Computed values

Crystal  Method  Remark  hop barrier on the terrace at the top of the step [eV]  Migration barrier along the step bottom, by hopping [eV]  Energy barrier for an adatom at the upper step edge to hop down to the lower terrace [eV]  ES barrier for descent by hopping, E_saddle(step) − E_saddle(terrace) [eV]
adsorbed Au monomer at a type-B step (triangular microfacet) on Ir(111)  RPBE  the same calculation in r2SCAN+rVV10 missed its lab check on barriers  0.136  0.354  0.189  -0.115